| formula | symmetry | case | theory | result |
|---|---|---|---|---|
| Ge2S6Sr7 | Fmm2 | (110) surface | DFT (r2SCAN) | VBM depth below vacuum 3.61 eV |
| NaSe2Ta | P63/mmc | - | DFT (r2SCAN) | K_0 71 GPa |